Computed values

[DD-PBE0 + transition-state theory with r2SCAN prefactors] interstitial hydrogen in low-density amorphous InGaZnO₄ (5.24 g/cm³), 168-atom supercell, sample 6 (remark: a learned potential made the glass; the activation energy is too high, to judge by measurements): log10 of the defect diffusion coefficient in cm²/s at 100 °C, with the Fermi level at the CBM and trapping at charge -1 = -26.2, log10 of the defect diffusion coefficient in cm²/s at 200 °C, with the Fermi level at the CBM and trapping at charge -1 = -21.0, log10 of the defect diffusion coefficient in cm²/s at 300 °C, with the Fermi level at the CBM and trapping at charge -1 = -17.5, log10 of the defect diffusion coefficient in cm²/s at 400 °C, with the Fermi level at the CBM and trapping at charge -1 = -15.1